* unsupported 5-cation-layer (111) slab cleaved from ferroelectric o-Hf<sub>0.5</sub>Zr<sub>0.5</sub>O<sub>2</sub> (Pca21), polar axis c, Hf and Zr in alternate planes, with 1 × (O replaced by N on the positive face and H⁺ added on the negative face) per 45 Å² cell: r²SCAN+rVV10 (remark: not checked against measurements) mean N–cation bond distance, N with 4 cation neighbors, film interior 2.13 Å, film-interior average Bader charge of nitrogen bonded to 4 cations -1.64 e